Calculated properties

We ran hybrid DFT (HSE06) on a Si-on-N antisite defect in β-trisilicon tetranitride (P6₃/m) (charge +2, spin 1/2, on the N site with 3 Si at a mean 1.73 Å, about C1 symmetry, nucleus: N with 3 Si at 1.70 to 1.76 Å, 2.76 Å from the atom with the most spin) and found that its integrated p spin density inside the atomic PAW sphere is 0.078 electrons.
When the reaction Si-O + H2O → Si-OH + H-O of one molecule with one Si-O bond in amorphous SiOₓ with x = 1.75 (modelled as Si40O70) (at one 1.62 Å bond picked as typical, with the attacked Si bonded to 4 O, and the leaving O to 2 Si at an angle of 125° to the bond) is calculated with r²SCAN+rVV10 (remark: the glass is a bond-switching model; the highest of 2 saddles), the ΔZPE‡ relative to the separated gas molecule and glass host is 0.00 eV.
We ran DFT (r2SCAN) on decohesion at a (111) layer of germanium atoms substituting for copper in copper (Fm-3m) (1 Ge per 4 primitive in-plane unit cells (planar density 4.52 × 10¹⁴ cm⁻²), electrically neutral cell, fracture plane between layers initially 2.06 Å apart) and found that its energy per unit area to pull the two halves far apart without relaxation is 2.541 J/m².
When the band of the O-C stretch of CH3 bonded to O (mixed with the skeletal bend at Si bonded to C and three O; Si-O stretch of O bonded to C and Si; the higher in wavenumber of 2 such; one mode per cell) at the reacting site after the step O-H* + SiPh(OMe)3 → O-SiPh(OMe)2* + MeOH on a-SiO₂ with 4.1 surface OH sites per nm² (in-plane cell area of 1.5 nm²) is calculated with rev-vdW-DF2 (remark: one small patch, and a learned potential made the glass; the product may have lower forms), the average length of the stretching bonds is 1.433 Å.
We ran r²SCAN with HSE06 band edges on Ni at a substitutional site in diamond (carbon) (dopant-favourable growth limit, (Δμ_Ni, Δμ_C) = (0, 0.12) eV with respect to the elements) (remark: not checked against measurements) and found that its E_f(q = +1, E_F = E_VBM) is 6.09 eV, its E_f(q = 0, E_F = E_VBM) is 7.87 eV, its E_f(q = -1, E_F = E_VBM) is 10.59 eV, its E_f(q = -2, E_F = E_VBM) is 15.45 eV and its formation energy with the Fermi level at midgap is 7.87 eV.
When a Ga atom (neighbours O at 1.84, 1.87 and 1.87 Å; nearest metal Zn at 2.56 Å; 2.09 Å from the defect) with the most spin in its sphere at an O vacancy (charge +1; the missing O was bonded to 2 Ga and 2 Zn; nearest metals Zn at 1.8 Å, Ga at 2.1 Å, Ga at 2.4 Å, Zn at 2.6 Å and Ga at 3.1 Å) in amorphous InGaZnO₄ with a low mass density of 5.53 g cm⁻³ is calculated with HSE06 on r²SCAN geometries (remark: a learned potential made the glass; this form is never the stable one in HSE06), the s-orbital spin population in the atom's PAW sphere is 0.079 electrons, the p component of the local spin magnetization in the PAW sphere is 0.108 electrons and the local d spin magnetization in the PAW sphere is 0.014 electrons.
We ran HSE06 (partly with r²SCAN force constants) + T-matrix and Boltzmann transport on a substitutional H impurity at the O site in monoclinic hafnium(IV) oxide (threefold-coordinated O site, +1 charge state, free-carrier scattering neglected, defect concentration 1×10²⁰ cm⁻³, T = 300 K, RTA) (remark: the same calculation in r2SCAN missed its lab check on dopants that give free carriers; the defect's scattering is probably a little low; the host's anharmonic force constants fit less well than usual) and found that its frequency below which phonons carry 50% of the heat is 2.2 THz and its mean free path below which phonons carry 50% of the heat is 40 nm.
When the removal of PH₃ from gaseous GaCl₃(PH₃) to leave GaCl₃ is calculated with ωB97M-V//ωB97X-D3(BJ) (remark: not checked against measurements), the bond dissociation energy at 0 K is 0.64 eV.
When the reaction Ru(PhEt)(Et-chd) → Ru(PhEt)* + Et-chd* (Ru(PhEt)(Et-chd) = (1-ethyl-1,4-cyclohexadiene)(ethylbenzene)ruthenium) at a full inhibitor layer of butanal (bound by butanal → C4H7O* + ½ H2; 3.8 per nm²), less one molecule per cell, on bare Ru(0001) (1.57 nm² cell, gas at 10 Pa) is calculated with transition-state theory on optB88-vdW//r²SCAN+rVV10 (remark: not checked against measurements; a by-product's leaving isn't counted; a spectator ligand has slipped on or left its metal; from a constrained structure, not a true saddle; the inhibitors move aside, over an unknown barrier; with estimated vibrations), the base-10 logarithm of the per-site net rate in s⁻¹ at 150 °C, assuming no competing reactions is -10.1, the base-10 logarithm of the per-site net rate in s⁻¹ at 250 °C, assuming no competing reactions is -8.2 and the base-10 logarithm of the per-site net rate in s⁻¹ at 350 °C, assuming no competing reactions is -6.9.
We ran rev-vdW-DF2 on subsurface interstitial H under the Rh(110) surface (1.6 H atoms/nm², most stable site up to 2.15 Å deep) (remark: this method missed its lab check on pure metals) and found that its hydrogen absorption energy E_abs referenced to gas-phase 1/2 H₂ (negative values are exothermic) is 0.30 eV and its energy relative to the H adatom is 0.71 eV.
We ran r²SCAN+rVV10 on cubic rocksalt (B1) AlN with calcium and silicon substituting 16.7% and 16.7% of the cations, respectively (cell and ions relaxed to zero stress, single Al₃₂Ca₈Si₈N₄₈ SQS cell) and found that its effective coordination number of aluminum is 5.0, its mean bond length around Al is 2.009 Å, its effective coordination number of silicon is 4.1, its mean bond length around Si is 1.792 Å, its effective coordination number of calcium is 5.8 and its mean bond length around Ca is 2.339 Å.
When dissociative electron attachment to gas-phase ScF₂ yielding ScF⁻ + F is calculated with B2GP-PLYP-D3(BJ)//ωB97X-D3(BJ) (remark: not checked against measurements), the E_th (thermochemical, 0 K) is 5.73 eV.
We ran non-spin-polarized r²SCAN+rVV10//rev-vdW-DF2 in VASP on the loss of one H atom from adsorbed MoHO₂F to the Mo(110) surface, leaving MoO₂F* and H* (remark: the same calculation in rev-vdW-DF2 missed its lab check; these minima needn't be the lowest) and found that its ΔE‡_fwd relative to the local minimum adjoining the TS on the reactant side is 0.190 eV and its reverse reaction barrier, E_b,rev, from the minimum reached by downhill relaxation from the TS to the product side is 0.334 eV.
When a single gas-phase pair of neutral Ca and Tc atoms (lowest state found, impact parameter b = 0, vs. E_cm) is calculated with scalar-relativistic CCSD(T) (remark: not checked against measurements; less sure, as one determinant describes the pair poorly), the distance of closest approach r_0 at E = 1 eV is 2.001 Å and the distance of closest approach r_0 at E = 3 eV is 1.785 Å.
We ran RPBE//rev-vdW-DF2 on TaI₅* + AlH₂* -> TaI₄* + AlH₂I* on Al-terminated Al₃Ta (110) (remark: this method puts whole depositions too far uphill) and found that its ΔE of reaction with adsorbates at infinite separation is -1.76 eV.
We ran PBE0-D3(BJ)//ωB97X-D3(BJ) on the gas-phase dissociative electron attachment e⁻ + SnCl2(OtBu) → SnCl(OtBu) + Cl⁻ (remark: not checked against measurements) and found that its E_th (thermochemical, 0 K) is -1.58 eV.
When a Zr-on-Al antisite defect in Zr₃Al (Pm-3m) is calculated with RPBE + dilute-defect thermodynamics (remark: not checked against measurements), the low-temperature effective formation energy at exact stoichiometry is 0.78 eV.
When the reaction Si-C + NH3 → Si-NH2 + H-C of one molecule with one Si-C bond in amorphous SiCN:H dielectric whose H atomic fraction is 21% (represented by Si₄₆N₃₂C₂₆H₂₈) (mean from a sample of 3 typical bonds) is calculated with r²SCAN on r²SCAN+rVV10 geometries (remark: barely checked against measurements; the glass is a bond-switching model; this glass's gap and easiest reactions may be those of defects; probably about 0.2 eV too low, to judge by coupled cluster on molecules; many such bonds gave no path; at some sites a higher saddle may lie on the way), the ΔE‡ (relative to the separated gas molecule and glass) is 2.23 eV.
We ran RPBE//r²SCAN+rVV10 on the reaction NH3(g) + Cl* → NH2* + HCl(g) (exchange with a surface group; the molecule's H atom bonds to the surface group's Cl atom, and the rest of the molecule stays on the surface) at a surface Ga atom on otherwise H-terminated GaN(0001) (θ_H = 0.75 ML, neighbouring Ga site occupied by H, cell area 1.05 nm²) (remark: not checked against measurements) and found that its E_ads before reaction (negative = bound) is -1.35 eV and its energy change on going from the separated reactants to the separated products is 0.79 eV.
We ran PBE0-D3(BJ)/SMD//B3LYP-D4 on Si–O bond cleavage in Si(OH)F₂-OSiH₃ (a cluster model of SiO₂) by H₃PO₄ together with H₃O⁺ in aqueous solution (extra explicit H2O: 3, etchant: 1 mol/L, preassociated, mechanism: associative) (remark: this method missed its lab check) and found that its Gibbs free energy of the product complex relative to the separated reactants at 25 °C is 30.5 kJ mol⁻¹.
When Mo on Si's site in 3C-SiC (F-43m) (charge +2, no free-carrier scattering, 1e20 defects/cm³) is calculated with PBEsol (partly with r²SCAN force constants) + T-matrix and Boltzmann transport (remark: the same calculation in r2SCAN missed its lab check on dopants that give free carriers; the defect's scattering is probably a little low; may not be converged in the phonon mesh; from a small supercell, whose images affect the defect strongly), the κ_L reduction at room temperature is 62 % and the additional thermal resistivity at room temperature is 3.4 m K/kW.
We ran DFT (r2SCAN) on a freestanding 1.89-nm-thick (111)-oriented thin film of scandium trialuminide (Pm-3m) (8-atomic-layer slab, ordered F adsorption on the top side at a coverage of 3.5 × 10¹⁴ atoms/cm²) (remark: this method missed its lab check on elements' work functions) and found that its average work function of the top and bottom surfaces is 4.38 eV.
When the gas-phase ion-pair process e⁻ + As(OH)₃ → As(OH)₂⁺ + OH⁻ + e⁻ is calculated with PBE0-D3(BJ)//ωB97X-D3(BJ) (remark: not checked against measurements), the E_th (thermochemical, 0 K) is 9.76 eV.
When Ir/Ir(111), single adatom at a B-type step is calculated with transition-state theory on r²SCAN+rVV10 (remark: this method missed its lab check on barriers), the terrace diffusion hop rate per path at 25 °C is 1.7e+06 s⁻¹, the terrace diffusion hop rate per path at 100 °C is 2.9e+07 s⁻¹, the terrace diffusion hop rate per path at 250 °C is 7.4e+08 s⁻¹ and the terrace diffusion hop rate per path at 400 °C is 4.5e+09 s⁻¹.
We ran r²SCAN+rVV10 on a freestanding (100)-oriented Hf₀.₅Zr₀.₅O₂ thin film 6 cation layers thick, cut from the ferroelectric orthorhombic Pca2_1 phase (polarization along c, alternating Hf/Zr cation planes, 26 Å² surface cell with 1 O added per face in a peroxo configuration) (remark: not checked against measurements) and found that its mean QTAIM charge of the cations in cation plane 1 from the surface at the positive end of the polarization is 2.61 e, its mean QTAIM charge of the cations in cation plane 2 from the surface at the positive end of the polarization is 2.67 e, its mean QTAIM charge of the cations in cation plane 3 from the surface at the positive end of the polarization is 2.67 e, its mean QTAIM charge of the cations in cation plane 4 from the surface at the positive end of the polarization is 2.67 e, its mean QTAIM charge of the cations in cation plane 5 from the surface at the positive end of the polarization is 2.67 e and its mean QTAIM charge of the cations in cation plane 6 from the surface at the positive end of the polarization is 2.62 e.
We ran ωB97X-D3(BJ) on gaseous GeCl3(NCO)⁻ (doublet, anion of: trichloro(isocyanato)germane) and found that its zero-point energy correction is 0.447 eV and its highest harmonic frequency is 2331 1/cm.
We ran HSE06//r²SCAN+rVV10 on the removal of one surface atom as SiBr3(g) on initially bare Si(100), with buckled dimers (p(2×2)), after adsorbing 13.5 Br per nm² (1.18 nm² cell) (remark: not checked against measurements; a rebuilt layer, which a real surface needn't reach; an upper bound) and found that its minimum removal energy over the sites sampled, any ligands coming from the surface is 1.67 eV.
When La₁₀Si₈O₃ (P6/mmm) (geometry optimized at the r²SCAN level) is calculated with LAK + Boltzmann transport with a constant mean free path (remark: not checked against measurements), the orbital MR (B ⊥ I, Bλ = 100 T nm, three-axis average) is 5.3 %, the orbital MR (B ⊥ I, Bλ = 1000 T nm, three-axis average) is 100 %, the longitudinal orbital magnetoresistance Δρ/ρ at Bℓ = 100 T nm, averaged over three axes is 3.0 % and the longitudinal orbital magnetoresistance Δρ/ρ at Bℓ = 1000 T nm, averaged over three axes is 33 %.
We ran r²SCAN with HSE06 band edges on a substitutional P impurity at the Mg site in tetragonal magnesium difluoride (using elemental reference phases for the atomic chemical potentials) (remark: not checked against measurements) and found that its formation energy with the Fermi level at midgap is 7.91 eV and its favored charge state for the Fermi level at the gap center is 1 e.
We ran DFT-LDA on Ruddlesden-Popper Ca3Zr2O7 ((001) film at 0% biaxial strain, space group Cmc21, the ideal Ruddlesden-Popper cell's axes a ≤ b, single domain at 0 K and fixed strain) (remark: not checked against measurements) and found that its mean static relative permittivity is 25.3, its total (electronic + ionic) out-of-plane dielectric constant is 23.5, its a-axis static dielectric constant is 26.2, its static permittivity ε_b is 26.2 and its static permittivity ε_c is 23.5.
We ran scalar-relativistic r²SCAN on a single gas-phase pair of neutral Cr and Br atoms (lowest of the calculated electronic states) and found that its energy difference ΔE between the second-lowest and lowest electronic configurations found at a separation of 1.5 Å is 0.62 eV and its energy difference ΔE between the second-lowest and lowest electronic configurations found at a separation of 1.6 Å is 0.90 eV.
When cation-deficient wurtzite Al₀.₇₅Sc₀.₂₅N with 6.25% of cation sites vacant to compensate Si on 18.8% of cation sites (cell and ions relaxed to zero stress, single Al₂₄Sc₁₂Si₉N₄₈ SQS cell) is calculated with hybrid DFT (HSE06), the static dielectric constant perpendicular to c at fixed strain is 9.22 and the static dielectric constant along c at fixed strain is 16.06.